DFT results

sinhalite (MgAlBO4) / HSE06 hybrid DFT / calculated Eg (direct): 8.41 eV / ρ: 3.47 g/cm³ / energy relative to competing phases: -14 meV atom⁻¹ [experiment: density 3.48 g/cm³ (sinhalite, single crystal, natural gem, some iron)]
orthorhombic Cd2GeAs4 (space group Pnma, #62), F at an interstitial site / r2SCAN, against HSE06's band edges / donor level below the CBM: 0.65 eV
rhombohedral CaGeSe2 (space group R-3m, #166) / DD-RSH-CAM with spin-orbit coupling / calculated smallest vertical gap relative to the band gap Eg, both from DD-RSH-CAM: 0.00 eV
tetragonal MgPd5Si(001) slab (space group P4/mmm, #123) / RPA, on RPBE's structures / RPA adsorption energy of H: -0.38 eV / E_ads^RPA(CO): -1.08 eV / RPA relative adsorption energy Ead(H) − Ead(CO): 0.70 eV
trigonal Ti2NbC3 (space group P-3m1, #164) / r2SCAN meta-GGA / shear modulus: 207 GPa / Young's modulus (Y): 497 GPa
cubic Cu7Si(111) slab (space group Fm-3m, #225) / r2SCAN meta-GGA / surface energy σ: 1.4 J m-2
rhombohedral InGeO2 (space group R-3m, #166) / r2SCAN meta-GGA / E_form: -1.2 eV atom⁻¹
orthorhombic GaAsSe (space group Pnma, #62) / vdW-DF3-opt2 / E_form: -0.4 eV atom⁻¹